Computed values

crystal	case	method	remark	Bader charge of Mo at the transition state of migration [e]	total magnetisation at the diffusion saddle point [Bohr magnetons]	Mo nearest-neighbor distance at the top of the migration barrier [Å]	transition-state strain energy of the glass matrix for migration [eV]
Mo atom dissolved interstitially in amorphous CaMgSi2O6	q = 0, cell-to-cell mean	DFT-r2SCAN	a learned potential made the glass	0.53	3	2.14	4.52